First-principles data

BaPd₆Ge₄ (P6̄m2) by DFT-r2SCAN → interband ε2 (3 eV) 12, interband ε2 (5 eV) 7.4
Fe₂Ni₅Pt₄ (C2/m) by DFT-r2SCAN → bulk modulus 222 GPa
Ba3Sb2O8 (R-3m) by DFT-r2SCAN → electron effective mass 0.45 m_e
Y₂Pd₉Sb (P4/mmm) by DFT-r2SCAN → states at Fermi level with spin-orbit coupling 0.17 per eV per atom
SrPd3Si2 (Imma) by DFT-r2SCAN → volume 17.5 Å³/atom
CsSnPS₄ (Pnma) by r2SCAN+rVV10 → formation energy -0.77 eV/atom
Sr₅Cd₂Sb₅F (Cmcm) by r2SCAN+rVV10 → field gradient Vzz (Cd) 4.17 ×10²¹ V/m², field gradient's asymmetry (Cd) 0.45, field gradient Vzz (F) 1.38 ×10²¹ V/m², field gradient's asymmetry (F) 0.17
C₂₀H₁₁ClN₂O₃ (P1̄) by r2SCAN+rVV10 → electron mass (at 7° from b) 2.1 m_e, electron mass (at 14° from the normal to the bc plane) 11 m_e, electron mass (at 5° from the normal to the ab plane) 24 m_e